Computed values

formula & space group & system & functional & remark & result \\
\hline
NbTiO$_4$ & I$\bar{4}$m2, tetragonal & (100)-oriented surface, film thickness 3.9 Å & DFT (PBE) & - & density of states within about 0.2 eV of the Fermi level 0.434 states/eV per atom \\
Nb$_2$CN & P$\bar{3}$m1, trigonal & (10$\bar{1}$0)-oriented surface, film thickness 10.4 Å & LDA (VWN) & - & density of states within about 0.2 eV of the Fermi level 0.388 states/eV per atom \\
Ru2Al3 & I4/mmm & (001) surface, 21.4 Å film & DFT (PBEsol) & doubtful & density of states within about 0.2 eV of the Fermi level 0.230 states/eV per atom \\
ZrCu$_2$P$_2$ & P$\bar{3}$m1, trigonal & (0001)-oriented surface, film thickness 12.2 Å & LDA (VWN) & - & density of states within about 0.2 eV of the Fermi level 0.188 states/eV per atom \\
NaBi & - & (110) film, about 12 Å thick ({100} on the underlying cubic axes), with Cd for the outermost Na & PBE+rVV10L & doubtful & density of states within about 0.2 eV of the Fermi level 0.354 states/eV per atom \\
Zr$_3$CN$_2$ & P$\bar{3}$m1, trigonal & (10$\bar{1}$0)-oriented surface, film thickness 11.3 Å & DFT (PBE) & - & density of states within about 0.2 eV of the Fermi level 0.322 states/eV per atom \\
Al$_4$ZnPd & I422, tetragonal & - & DFT-LDA & - & density of states within about 0.2 eV of the Fermi level 0.365 states/eV per atom \\
titanium disulfide (TiS$_2$) & P$\bar{3}$m1, trigonal & sheet, 3-layer slab & DFT-LDA & doubtful & density of states within about 0.2 eV of the Fermi level 0.188 states/eV per atom \\
WNbCN & P3m1, trigonal & (11$\bar{2}$0)-oriented surface, film thickness 4.4 Å & DFT (PBEsol) & - & density of states within about 0.2 eV of the Fermi level 0.805 states/eV per atom \\
niobium monoboride (NbB) & - & (001) film, thickness ~8 Å, V replacing the outermost Nb atoms & DFT (PBE) & doubtful & density of states within about 0.2 eV of the Fermi level 0.354 states/eV per atom \\
AgCsF$_3$ & I4/mcm, tetragonal & (100)-oriented surface, film thickness 9.5 Å & r2SCAN meta-GGA & - & density of states within about 0.2 eV of the Fermi level 0.239 states/eV per atom \\
PtPdSi2 & P21/m & (010) surface, 7.1 Å film & DFT (PBE) & - & density of states within about 0.2 eV of the Fermi level 0.364 states/eV per atom \\
PdSe & P63/mmc & (11-20) surface, 3.8 Å film & DFT (PBEsol) & - & density of states within about 0.2 eV of the Fermi level 0.986 states/eV per atom \\
CdCu$_2$Zr & Fm$\bar{3}$m, cubic & (110)-oriented surface, film thickness 6.8 Å & DFT (PBE) & - & density of states within about 0.2 eV of the Fermi level 0.857 states/eV per atom \\
bcc gold & - & (111)-oriented surface, film thickness 8.6 Å & PBE+D3(BJ) & - & density of states within about 0.2 eV of the Fermi level 0.390 states/eV per atom \\
MnP-type platinum silicide & - & - & DFT-LDA & - & density of states within about 0.2 eV of the Fermi level 0.246 states/eV per atom \\
AuCu & - & (110) film, about 10 Å thick & DFT (PBE) & doubtful & density of states within about 0.2 eV of the Fermi level 0.298 states/eV per atom \\
B2 CoTi & Pm$\bar{3}$m, cubic & (110)-oriented surface, film thickness 8.4 Å & DFT (PBE) & - & density of states within about 0.2 eV of the Fermi level 0.836 states/eV per atom; spin polarisation near the Fermi level 20.32 %; largest spin moment on one atom 0.634 μB \\
Ge$_3$Si$_2$C & Imm2, orthorhombic & (100)-oriented surface, film thickness 7.2 Å & DFT (PBEsol) & - & density of states within about 0.2 eV of the Fermi level 0.206 states/eV per atom \\
Co$_3$Fe & Pm$\bar{3}$m, cubic & - & DFT (PBEsol) & - & density of states within about 0.2 eV of the Fermi level 1.112 states/eV per atom; mean Fermi velocity 2.917 10⁵ m/s; spin polarisation near the Fermi level -54.14 %; largest spin moment on one atom 2.484 μB \\
tantalum hemicarbide (Ta$_2$C) & - & (10-10) film, thickness ~8 Å, Nb replacing the outermost Ta atoms & DFT (PBEsol) & - & density of states within about 0.2 eV of the Fermi level 0.766 states/eV per atom \\
Hf$_4$CN$_3$ & R$\bar{3}$m, rhombohedral & (11$\bar{2}$0)-oriented surface, film thickness 8.0 Å & r2SCAN meta-GGA & - & density of states within about 0.2 eV of the Fermi level 0.465 states/eV per atom \\
BiPb & P2$_1$/m, monoclinic & - & DFT (PBEsol) & - & density of states within about 0.2 eV of the Fermi level 0.512 states/eV per atom; mean Fermi velocity 8.690 10⁵ m/s \\
Al$_4$CoLa & Pmma, orthorhombic & (001)-oriented surface, film thickness 20.8 Å & DFT (PBE) & - & density of states within about 0.2 eV of the Fermi level 0.344 states/eV per atom \\